Calculated properties

An interstitial hydrogen atom (H_i) in cuprite (cuprous oxide) (charge 0, D2d symmetry, local vibrational mode: the 2nd highest of 2 found about its light atoms, 2-fold degenerate) was studied in RPBE at r²SCAN's lattice (remark: its lab check passed, but had no case like this; may lie within the host's longitudinal optical band), where its mode frequency (harmonic) equals 713 cm-1.
Within r²SCAN on HSE06 geometries, the silicon-vacancy pair (Si_Hf–Vac_O) in HZO in Pc (polar orthorhombic phase, Hf and Zr in alternate (001) planes, charge -1, spin 1/2, on the O site with 2 Hf and 1 Zr at a mean 2.11 Å, about C1 symmetry, nucleus: Hf with 6 O at 2.01 to 2.28 Å, 3.29 Å from the atom with the most spin) is found to have an atomic spin population (Voronoi partitioning) of 0.059 electrons.
A substitutional copper impurity (Cu_Ge) in diamond-cubic germanium in Fd-3m (at the measured lattice, charge 0, spin 1/2, about Cs symmetry, nucleus: Ge with 1 Cu at 2.30 Å and 3 Ge at 2.45 Å, 2.3 Å from the atom with the most spin) was studied in HSE06 hybrid DFT (remark: probably depends on the cell's size; sensitive to the k-mesh; rough, as it's sensitive to the k-mesh; the isotropic part lacks core polarization), where its ⁷³Ge hyperfine principal value A1 (ordered by increasing magnitude) equals 4.70 MHz, its ⁷³Ge A-tensor principal component (second largest in magnitude) equals 4.82 MHz and its germanium-73 hyperfine interaction along the principal axis of strongest coupling equals 5.44 MHz.
Within r2SCAN meta-GGA, an In atom (bonded to 5 O; to 6 O without the defect; 2.41 Å from the defect) at an O vacancy (charge 0; the missing O was bonded to 1 In and 3 Zn; nearest metals Zn at 1.5 Å, Zn at 1.6 Å, Zn at 1.6 Å, In at 2.4 Å and Zn at 3.6 Å) in amorphous In-Ga-Zn oxide (In:Ga:Zn = 1:1:4) (remark: not checked against measurements; a learned potential made the glass; with the core hole its sign may differ) is found to have a ΔEB(In 1s, initial state) with respect to the pristine-film In average of -0.23 eV and an initial-state In 1s core-level binding energy shift relative to the same atom in the defect-free structure of 0.43 eV.